crystal	symmetry	case	method	remark	incompressibility [GPa]
rhombohedral Nb4W2PtCu	#166	-	DFT-PBEsol	-	227
Ta3W2Nb	Cmmm	-	PET-OMat-S (machine-learned potential)	-	213
trigonal Sc2In3YN6	#156	-	DFT-PBEsol	-	187
hexagonal RhCo6Pt	#187	-	PET-OMat-S (machine-learned potential)	-	113
orthorhombic GaAl3SbPAs2	#44	100% unlike-species pairs, Imm2 ordering	PET-MAD-S 1.6+D3(BJ) (machine-learned potential)	-	66
orthorhombic Cd3Be2S5	#44	in the unit cell of Cd3Be2Se5	DFT-r2SCAN	-	36
Cr2TaNbC4	Imma	Imma order with 62% unlike pairs	DFT-PBEsol	not the ground state	272
cubic ScIr2Cd	#225	-	DFT-r2SCAN	-	182
CBr2OS	P21/c	-	rVV10	-	12
tetragonal GdNb2Al4	#139	-	PET-OMat-S (machine-learned potential)	-	99
NaScTe2	P63/mmc	-	DFT-PBEsol	-	35
orthorhombic MoCo3NiSi7	#25	-	PET-OMat-S (machine-learned potential)	-	163
HgIn4P4S	R3m	-	PET-OMat-S (machine-learned potential)	-	56
trigonal KLi2IrH6	#164	-	DFT (LDA)	-	24
tetragonal CuCoSn4	#97	-	PET-OMat-S (machine-learned potential)	-	69
TiCo4Ga3	Pmmm	-	MACE-MPA-0 (machine-learned potential)	-	177